Calculations on R3c LiNbO3 with a 180° domain wall on (11-20) (the Y wall, at -2% biaxial strain across the polar axis) with r2SCAN+rVV10 (remark: not checked against measurements) yield a domain wall energy of 187.8 mJ/m², an Ea for one-step motion of the whole domain wall, per unit area of 50.9 mJ/m², an Ec for barrierless motion of the whole domain wall (0 K) of 6.4 MV/cm, a polarisation change across the domain wall of 174.6 μC/cm², an excess length normal to the domain wall of -1 pm and a largest Bloch-like polar displacement in the wall of 0.03 Å.
Calculations on a Ga atom (bonded to 4 O; 3.86 Å from the defect) at an O vacancy (charge 0; the missing O was bonded to 4 Zn; nearest metals Zn at 1.6 Å, Zn at 1.9 Å, Zn at 1.9 Å, Zn at 3.0 Å and In at 3.6 Å) in amorphous indium gallium zinc oxide with an atomic ratio of In:Ga:Zn = 1:1:4 with LAK on r2SCAN geometries (remark: such values missed their lab check; a learned potential made the glass) yield a ⁷¹Ga QCC (C_Q) of 15.5 MHz.
With HSE06 on r2SCAN geometries, we obtain for an O atom (bonded to 1 Ga and 2 Zn; 3.18 Å from the defect) at an O vacancy (charge 0; the missing O was bonded to 1 Ga and 3 Zn; nearest metals Zn at 1.6 Å, Ga at 1.6 Å, Zn at 2.4 Å, Zn at 2.4 Å and Ga at 3.2 Å) in amorphous Ga-Zn oxide (Ga:Zn = 1:5) (remark: such values missed their lab check; a learned potential made the glass) a ¹⁷O quadrupolar coupling constant C_Q of 6.21 MHz.
With r2SCAN meta-GGA, we obtain for cubic Au (gold) (No. 225) (in shear on (111) along [1-10], other stresses relaxed) a bond length d of the most stretched Au–Au pair at a shear strain of 8.3% of 3.044 Å, a bond length d of the most stretched Au–Au pair at a shear strain of 9.4% of 3.066 Å, a bond length d of the most stretched Au–Au pair at a shear strain of 10.5% of 3.090 Å and a bond length d of the most stretched Au–Au pair at a shear strain of 14% of 3.166 Å.
With r2SCAN meta-GGA, we obtain for interstitial H in amorphous In-Hf-O with an In/Hf atomic ratio of 5/1 (charge -1, with H bonded to In at 1.77 Å, In at 1.99 Å, and 2.33 Å from the nearest O) (remark: a learned potential made the glass; this method's wavenumbers just missed their lab check) a harmonic ν_max of H of 1695 cm-1 and a Bader atomic charge of H of -0.43 e.
With HSE06 at r2SCAN's lattice, we obtain for N substituting for O adjacent to Ge substituting for La in hexagonal lanthanum oxide (No. 164) (charge 0, at a 4-fold site of O, C1 but nearly Cs symmetry) a nitrogen–germanium bond distance in the defect center of 1.790 Å.
With r2SCAN molecular dynamics, we obtain for one impact of a neutral 50 eV Ar atom on α-quartz SiO2(0001) (9.7 geminal silanols per nm²) with 9.7 OH per nm² replaced by F (incident along the normal, on a line that passes 1.19 Å from F 1.3 Å above the top and 1.39 Å from Si at the top, slab at 0 K, depths below the host's highest atom, negative above it) (remark: one trajectory, not a mean) a projectile depth at 0.8 fs of -4.33 Å, a projectile depth at 5 fs of -3.68 Å, a projectile depth at 9.2 fs of -3.03 Å, a projectile depth at 13.5 fs of -2.38 Å, a projectile depth at 18.2 fs of -1.75 Å and a projectile depth at 23.2 fs of -1.13 Å.
With r2SCAN+rVV10, we obtain for (Fe_MoV_Te) pair in suspended monolayer 2H-MoTe2 (remark: not checked against measurements) a formation energy when neutral (from bcc Fe, bcc Mo and solid Te) of 3.43 eV.
With ωB97X-D3(BJ), we obtain for the gas-phase protolysis WH(O)F3 + H2 → WH2(O)F2 + HF an internuclear separation of the reacting W–F bond in the first reactant of 1.85 Å, a Mayer bond index for the W-F bond that reacts in the first reactant of 1.03, a W Hirshfeld charge (first reactant) of 0.90 e, a hydrogen-hydrogen internuclear separation in the reacting bond of the second reactant of 0.76 Å and a Mayer bond order of the reactive hydrogen–hydrogen bond in reactant 2 of 1.00.
With RPBE on r2SCAN geometries, we obtain for vacancy-mediated migration of K in tetragonal CuAl2 (copper dialuminide) (No. 140) (on Al's site, paired with a vacancy of Al, rich limits set by the pure elements or spontaneous vacancies, ignoring other compounds) (remark: the same calculation in r2SCAN missed its lab check; diffusion in real samples may be far faster) an activation energy for diffusion including vacancy formation in the copper-rich limit of 1.48 eV and an activation energy for diffusion including vacancy formation in the aluminum-rich limit of 1.71 eV.
With harmonic transition-state theory on r2SCAN+rVV10//rev-vdW-DF2, we obtain for the reaction RuH(PF3)3* → RuH(PF3)2* + PF3* on Al/Ru-terminated RuAl(110) (remark: the same calculation in rev-vdW-DF2 missed its lab check on barriers; an earlier saddle may be higher; the slab's lower magnetic state isn't used) a log10 of the forward rate coefficient in s⁻¹ at 200 °C of 9.2, a log10 of the forward rate coefficient in s⁻¹ at 300 °C of 9.7, a log10 of the forward rate coefficient in s⁻¹ at 400 °C of 10.1 and a log10 of the site-normalized backward rate constant in s⁻¹ at unit coverages, 300 °C of 4.1.
With HSE06 at r2SCAN's lattice, we obtain for a H interstitial defect adjacent to P substituting for Te in cubic ZnTe (zinc telluride) (No. 216) (charge 0, C3v symmetry, local vibrational mode: the 2nd highest of 7 found about its light atoms, a bend or wag of H across its bond to P, 2-fold degenerate) (remark: the defect has a further local mode, which wasn't calculated) a harmonic mode frequency ω (64-site supercell, Brillouin zone sampled at one point) of 531 cm-1.